First-principles data

Compound & Symmetry & Method & Remark & Highest-frequency Γ mode without LO–TO splitting [cm-1] \\
\hline
CoRh & P6$_{3}$/mmc, #194 & PET-OMat-S (machine-learned potential) & without LO-TO splitting & 248 \\